Simulation summary

the reaction CH3C(C)C(CH)CH3* → CH3C(C)C(C)CH3* + H* on Ru(10-11) by RPBE//rev-vdW-DF2 (remark: not checked against measurements) => reaction energy (each species adsorbed separately) -0.47 eV
surface reaction MoO2(C2H5)Cl_ads → MoO2(C2H4)Cl_ads + H_ads on single-crystal Mo(110) by rev-vdW-DF2 (remark: this method puts whole depositions too far uphill) => reaction energy (each species adsorbed separately) -0.70 eV
Al–F bond scission of AlF* to Al* + F* over Rh(111) by r2SCAN+rVV10//rev-vdW-DF2 (remark: this method puts whole depositions too far uphill; the slab's lower magnetic state isn't used) => reaction energy (each species adsorbed separately) 2.09 eV
the reaction CH3C(N)CHO* → CH3C(N)CO* + H* on Cu(111) by r2SCAN+rVV10//rev-vdW-DF2 (remark: not checked against measurements) => reaction energy (each species adsorbed separately) 0.57 eV
amorphous SiO2 film surface with an areal OH density of 4.1/nm², reaction O-H* + Hf(OiPr)4 → O-Hf(OiPr)3* + iPrOH (Hf(OiPr)4 = tetraisopropoxohafnium) at a full inhibitor layer of bis(dimethylamino)dimethylsilane (bound by SiMe2(NMe2)2 + H* → SiC4H12N* + C2H7N; 2.1 per nm²), less one molecule per cell,, slab cell with a surface area of 1.45 nm² by optB88-vdW//r2SCAN+rVV10 (remark: not checked against measurements; one patch of a glass that a learned potential made; the reference layer relaxed to a lower form; the slab has a lower form) => reaction energy (from the separated reactants to the adsorbed products) -2.18 eV
bare TiSi2 (C54) (001), reaction BuSH → C4H9S* + H* (by C-H scission; BuSH = butanethiol), slab cell with a surface area of 1.57 nm² by RPBE//r2SCAN+rVV10 (remark: not checked against measurements; other bonds change too; the slab has a lower form) => reaction energy (from the separated reactants to the adsorbed products) 0.75 eV
CH3CCH* → CH3CC* + H* on Al/Ir-terminated IrAl(110) by r2SCAN+rVV10//rev-vdW-DF2 (remark: not checked against measurements) => reaction energy (each species adsorbed separately) 0.47 eV
reaction of adsorbed C6H6 with adsorbed O to form adsorbed cyclic CCHCHCHCHCH and adsorbed OH on Ir(211) by r2SCAN+rVV10//rev-vdW-DF2 (remark: not checked against measurements) => reaction energy (each species adsorbed separately) 0.24 eV
the reaction SiN* → N* + Si* on Al/Ni-terminated NiAl(110) by RPBE//rev-vdW-DF2 (remark: not checked against measurements) => reaction energy (each species adsorbed separately) 0.45 eV
W native oxide, modeled as a-WO3 with 4.1 OH/nm², reaction Ru(dmbd)(CO)3 → Ru(dmbd)(CO)2* + CO (Ru(dmbd)(CO)3 = tricarbonyl(2,3-dimethylbutadiene)ruthenium), slab cell with a surface area of 1.46 nm² by rev-vdW-DF2//r2SCAN+rVV10 (remark: not checked against measurements; one patch of a glass that a learned potential made) => reaction energy (from the separated reactants to the adsorbed products) 0.87 eV, reaction energy (from the separated reactants to the separated products) 0.95 eV, desorption energy of the gaseous product 0.08 eV
bare TiN(100) surface, reaction Ru(tmm)(CO)3 → Ru(tmm)(CO)2* + CO* (Ru(tmm)(CO)3 = tricarbonyl(trimethylenemethane)ruthenium) at a full inhibitor layer of 1-hexyne (bound by BuCCH → C6H9* + ½ H2; 5.6 per nm²), less one molecule per cell,, slab cell with a surface area of 1.78 nm² by rev-vdW-DF2//r2SCAN+rVV10 (remark: not checked against measurements) => reaction energy (from the separated reactants to the adsorbed products) 0.25 eV
*Al(CH3)Br → *AlBr + *CH3 on the Al-terminated (110) facet of Al3Ti by RPBE//rev-vdW-DF2 (remark: this method puts whole depositions too far uphill) => reaction energy (each species adsorbed separately) 0.40 eV
amorphous Al2O3 film surface with an areal OH density of 7.2/nm², reaction O-H* + Si2H6 → O-SiH3* + SiH4, slab cell with a surface area of 1.11 nm² by r2SCAN+rVV10 (remark: not checked against measurements; one patch of a glass that a learned potential made; other bonds change too; the slab has a lower form) => reaction energy (from the separated reactants to the adsorbed products) -1.62 eV, reaction energy (from the separated reactants to the separated products) -1.36 eV, desorption energy of the gaseous product 0.26 eV
dissociation of adsorbed SiBrCH3 into SiCH3* and Br* on Si-terminated t-MoSi2(112) (tetragonal) by RPBE//rev-vdW-DF2 (remark: not checked against measurements; the surface itself rearranges) => reaction energy (each species adsorbed separately) -0.42 eV